r2SCAN meta-GGA run on α-MgPd3 in I4/mmm, No. 139, Ne interstitial (Ne_i) finished: ΔV on adding one Ne atom = 18.7 Å3, change in the cell's net magnetic moment due to a single neon interstitial = 0.00 Bohr magnetons
r2SCAN meta-GGA run on Co9Ge4B2 in I-42m, interstitial Ne finished: ΔV on adding one Ne atom = 25.5 Å3, change in the cell's net magnetic moment due to a single neon interstitial = 5.36 Bohr magnetons
r2SCAN meta-GGA run on orthorhombic PdGe, Ne interstitial (Ne_i) finished: ΔV on adding one Ne atom = 21.9 Å3, change in the cell's net magnetic moment due to a single neon interstitial = 0.00 Bohr magnetons